DFT results

Y2HfGeO7 (Cm, monoclinic), external pressure of 2.5 GPa by PET-MAD-S 1.6 (machine-learned potential) => atomic volume 12.2 A^3/atom
TaVP2 (C2, monoclinic), (001) in-plane biaxial strain of -1% by GGA-PBEsol => atomic volume 14.1 A^3/atom